ωB97X gives neutral antisite W on the S sublattice (site 1 of 5) in Mo<sub>2</sub>S<sub>5</sub>TeW (P3m1) (supercell of 63 atoms) (remark: doubtful) a calculated maximum gap around the Fermi energy of 3.000 eV and a calculated energy gap between occupied and unoccupied states of 3.000 eV.
r2SCAN gives the (11-20) surface of Ti4CuGaN2 (P-6m2) (4.4 Å film) a density of states within about 0.2 eV of the Fermi energy of 0.801 states/eV per atom.
r2SCAN gives Al<sub>3</sub>As<sub>2</sub>Sb (P6<sub>3</sub>mc) an a of 4.121 Å and a length of lattice vector c of 20.39 Å.
r2SCAN gives a (110) slab of Li<sub>2</sub>O (Fm-3m) (film 4.9 angstroms in thickness) an electron affinity (EA) of 1.42 eV.